Calculated properties

- OH-terminated amorphous SiO2 (4.1 OH nm⁻²), reaction WF6 → WF5* + F* at a full inhibitor layer of bis(dimethylamino)dimethylsilane (bound by SiMe2(NMe2)2 + H* → SiC4H12N* + C2H7N; 2.1 per nm²), 10 Pa gas pressure, 1.45 nm² cell: transition-state theory on optB88-vdW//r²SCAN+rVV10 (remark: not checked against measurements; an unconfirmed saddle; one patch of a glass that a learned potential made; the slab has a lower form; with estimated vibrations) log10 of the rate constant of the reaction from the adsorbed state in s⁻¹ (400 °C) -1.1
- underdense amorphous InGaZnO4 of density 5.53 g/cm³, O atom (bonded to 2 In, 1 Ga and 1 Zn at 1.93 to 2.34 Å), no defects, quench #7: r2SCAN meta-GGA (remark: such values missed their lab check; a learned potential made the glass) quadrupole coupling C_Q of ¹⁷O 1.27 MHz, field-gradient asymmetry η 0.05
- bare monoclinic-phase HfO2 (001) substrate, C atom (bonded to O and 2 C, and to O of the surface) of intact adsorbed acetylacetone (enol), adsorbate coverage of 0.95 per nm²: r²SCAN+rVV10 (remark: the surface is metastable, as it has a lower form; at best metastable, as a reacted form is lower; a bond of the surface opens) bond length C-O 1.47 Å, shortest bond length C-C 1.49 Å, longest bond length C-C 1.51 Å, bond length C-O (to the surface) 1.43 Å, height above the adsorbate-free surface's top heavy atom 1.5 Å